Calculated properties

bare TiN (100) substrate, C atom (in C6H18HfN3; bonded to 3 H and N; one of 6 alike) of the adsorbed product of the step Hf(NMe2)4 → Hf(NMe2)3* + NMe2*, θ = 0.86 nm⁻² | r2SCAN ΔSCF on r2SCAN+rVV10 geometries (remark: its lab check passed, but had no case like this; the program warned about the relaxation's electronic state; the product may have lower forms; the hole is probably overscreened in this small cell) | C 1s core-level binding energy relative to EF (calibrated against one experimental peak) 286.72 eV
Sn–O scission by 2 HF(aq) in the Sn(OH)₃-OSn(OH)₃ cluster representing SnO₂, reactants plus 3 explicit H2O, preformed etchant complex conc. 1 M, incoming group attaches to the metal first | ωB97M-V/SMD//B3LYP-D4 (remark: this method missed its lab check; includes the metal's uptake of water; the metal may hold too few waters; forms with a further bridge, which can be much lower, were left out) | electronic energy ΔE of the product complex referenced to the free reactants -209.9 kJ/mol